{"compound": "Rb3Dy3TeS8", "space_group": "R-3m", "method": "r2SCAN+rVV10", "effective hole mass parallel to the ab plane [m0]": 0.83, "c-axis hole effective mass [m0]": 9.8}
{"compound": "C13H10N2O3", "space_group": "P-1", "method": "r2SCAN+rVV10", "hole mass 10° off the a-axis [m0]": 4.6, "effective mass of holes in a direction inclined at 10° to [1−11] [m0]": 30, "hole effective mass at 20° from the normal to the ac plane [m0]": 35}
{"compound": "FrNpS2", "space_group": "P63/mmc", "method": "r2SCAN+rVV10", "effective hole mass parallel to the ab plane [m0]": 0.59, "c-axis hole effective mass [m0]": 30}
{"compound": "ordered Mg0.2Hg0.8S", "space_group": "I-4m2", "method": "r2SCAN+rVV10", "effective hole mass parallel to the ab plane [m0]": 0.63, "c-axis hole effective mass [m0]": 1.7}
{"compound": "Lu2GeI2", "space_group": "R-3m", "method": "r2SCAN+rVV10", "effective hole mass parallel to the ab plane [m0]": 0.52, "c-axis hole effective mass [m0]": 9.2}
{"compound": "NaBeZnAs2", "space_group": "C2/m", "method": "r2SCAN", "hole effective mass along [010] [m0]": 0.10, "hole effective mass at 3 degrees from the crystallographic c direction [m0]": 0.42, "m* of holes at 3° from the normal to (100) [m0]": 4.4}
{"compound": "Fe2Cl3F", "space_group": "C2/m", "method": "r2SCAN+U+rVV10", "hole effective mass along [010] [m0]": 9.6}
{"compound": "NaSmGeO4", "space_group": "Pnma", "method": "r2SCAN", "hole effective mass along [010] [m0]": 1.4, "c-axis hole effective mass [m0]": 4.4}
{"compound": "N2H9InP2O8", "space_group": "Fdd2", "method": "r2SCAN", "a-axis hole mass m_h,a [m0]": 7.5, "c-axis hole effective mass [m0]": 7.8}
{"compound": "CsNb4Br11", "space_group": "Pmma", "method": "r2SCAN+rVV10", "a-axis hole mass m_h,a [m0]": 1.2, "c-axis hole effective mass [m0]": 7.3, "hole effective mass along [010] [m0]": 19}
{"compound": "YAgMo2O8", "space_group": "P-1", "method": "r2SCAN", "m* of holes at 13° from the normal to (100) [m0]": 1.1, "hole effective mass at 18 degrees from the crystallographic c direction [m0]": 2.1, "effective mass of holes in a direction inclined at 24° to [011] [m0]": 32}
{"compound": "Na4PoS", "space_group": "I41/amd", "method": "r2SCAN+rVV10", "effective hole mass parallel to the ab plane [m0]": 7.7, "c-axis hole effective mass [m0]": 3.5}
{"compound": "Rb2BaHgF8", "space_group": "P2/m", "method": "r2SCAN", "hole effective mass along [10−1] [m0]": 5.9, "effective mass of holes in a direction inclined at 24° to [101] [m0]": 12}
{"compound": "PbVF7", "space_group": "P-1", "method": "r2SCAN+rVV10", "hole mass 6° off the a-axis [m0]": 3.0, "hole effective mass at 4° from the normal to the ac plane [m0]": 5.5, "m_h* (14° from c*) [m0]": 15}
{"compound": "Zn2VO3(PO4)", "space_group": "Cm", "method": "r2SCAN", "effective mass of holes in a direction inclined at 21° to [101] [m0]": 1.1, "hole effective mass along [010] [m0]": 1.6, "effective mass of holes in a direction inclined at 4° to [10−1] [m0]": 5.6}
{"compound": "CaLaCrWO6", "space_group": "Pc", "method": "r2SCAN+U", "hole effective mass along [010] [m0]": 1.8, "hole mass 3° off the a-axis [m0]": 2.5, "m_h* (3° from c*) [m0]": 20}
{"compound": "FePTe", "space_group": "P21/c", "method": "r2SCAN", "hole mass 5° off the a-axis [m0]": 1.5, "hole effective mass along [010] [m0]": 1.8, "m_h* (5° from c*) [m0]": 3.8}
{"compound": "FrCeS2", "space_group": "P63/mmc", "method": "r2SCAN+rVV10", "effective hole mass parallel to the ab plane [m0]": 26}
{"compound": "Rb3CoRh2Se6", "space_group": "C2/m", "method": "r2SCAN", "hole effective mass along [010] [m0]": 1.2, "a-axis hole mass m_h,a [m0]": 1.2, "out-of-plane hole effective mass (⊥ ab) [m0]": 3.0}
{"compound": "CrAsSe3", "space_group": "Pnma", "method": "r2SCAN+rVV10", "a-axis hole mass m_h,a [m0]": 0.94, "hole effective mass along [010] [m0]": 1.0, "c-axis hole effective mass [m0]": 1.5}
{"compound": "tetraarsenic tetrasulfide", "space_group": "C2/c", "method": "r2SCAN+rVV10", "effective mass of holes in a direction inclined at 15° to [101] [m0]": 0.71, "hole effective mass along [010] [m0]": 1.0, "effective mass of holes in a direction inclined at 8° to [10−1] [m0]": 2.5}
{"compound": "AgSbSiO5", "space_group": "Pnna", "method": "r2SCAN", "c-axis hole effective mass [m0]": 7.0, "a-axis hole mass m_h,a [m0]": 28}
{"compound": "MgCo2V2O8", "space_group": "C2/m", "method": "r2SCAN+U", "m_h* (25° from c*) [m0]": 2.6, "hole effective mass along [010] [m0]": 4.5, "effective mass of holes in a direction inclined at 5° to [10−1] [m0]": 13}
{"compound": "Ba2Sr2Bi2S", "space_group": "I4/mmm", "method": "r2SCAN+rVV10", "effective hole mass parallel to the ab plane [m0]": 1.4, "c-axis hole effective mass [m0]": 0.28}